Simulation summary

formula  symmetry  functional  DOS(EF) [per eV per atom]
Ca2Sc2Sb2O  I4/mmm  r2SCAN  0.48
Ag2AsS3  Imm2  r2SCAN  0.25
CrB-type HfPt  -  r2SCAN  0.40
YCu4Au8  I4/mmm  r2SCAN  0.29
Sc3Pd2CuAl3  P-62m  r2SCAN  0.54
Y2RuAu  Fm-3m  r2SCAN  0.53
SrPdAl3  I4mm  r2SCAN  0.40
Pd3B  P6322  r2SCAN  0.34
Zr2TiAgC  P4/mmm  r2SCAN  0.53
La2Cu3Ge5  Ibam  r2SCAN  0.31
Hf4Ta2C3As3  C2/c  r2SCAN  0.25
MgZnAl  P-62m  r2SCAN  0.32